- cesium chromium fluoride (CsCr2F6) in C2/m: r2SCAN+U site magnetic moment (max.) 3.14 μ_B, saturation magnetization 0.57 T, abs((N_↑ − N_↓)/(N_↑ + N_↓)) at EF 100 %